r²SCAN run on Sc3IrC4 (space group C2/m, No. 12) finished: net magnetization = 0.0 μB/atom
r2SCAN+rVV10 run on RbGdZnSe3 (space group Cmcm, No. 63) finished: net magnetization = 0.0 μB/atom
r²SCAN run on cesium hexafluoroiridate(IV) (Cs2IrF6) (space group P-3m1, No. 164) (remark: the magnetic order is undecided) finished: net magnetization = 0.0 μB/atom
r²SCAN run on ZrHgAs2 (space group P-4m2) finished: net magnetization = 0.0 μB/atom
HSE06 run on nickel(II) chloride (NiCl2) (space group R-3m, No. 166) finished: net magnetization = 0.0 μB/atom
r²SCAN run on PaPt2In (space group P6_3/mmc, No. 194) finished: net magnetization = 0.0 μB/atom
r2SCAN+rVV10 run on K2CrF6 (space group I4/mmm) (remark: the magnetic order is undecided) finished: net magnetization = 0.2 μB/atom
r²SCAN run on RbLaF4 (space group Pnma, No. 62) finished: net magnetization = 0.0 μB/atom
r²SCAN run on Ac2Fe2O3Se2 (space group I4/mmm, No. 139) finished: net magnetization = 0.0 μB/atom
r2SCAN+rVV10 run on Na2LaBiTe4 (space group C2, No. 5) finished: net magnetization = 0.0 μB/atom
GGA-PBE run on CdBe3Te4 (space group I-42m, No. 121) finished: net magnetization = 0.0 μB/atom
r2SCAN+rVV10 run on water (H2O) (space group P4_2nm, No. 102) finished: net magnetization = 0.0 μB/atom